First-principles data

With HSE06, we obtain for a two-dimensional (2D) nanosheet of tungsten disulphide (WS$_2$) a calculated direct band gap of 2.304 eV.

With TPSS, we obtain for ordered RuP$_{0.5}$As$_{0.5}$ (#26) (+2.25% shear strain between [010] and [001]) a near-Fermi-level density of states (DOS, window half-width ≈ 0.2 eV) of 0.533 states/eV per atom.